First-principles data

Compound	Space group	Theory	Calculated band gap [eV]
NiTi4S8	C2/m	r²SCAN	0.00